First-principles data

Sr on Si's site in diamond cubic Si [Fd-3m] was studied in HSE06 hybrid DFT (remark: a charge may not be stable), where its transition level ε(1-/2-) measured from the VBM equals 1.12 eV and its transition level ε(1-/2-) measured down from the CBM equals 0.02 eV.